Within r²SCAN, the (101) monoclinic MgO₃Zn₂ surface in Cc (outermost layer MgO3Zn2, subsurface MgO3Zn2, from the bulk band edges) is found to have an E_vac − E_CBM of 3.98 eV.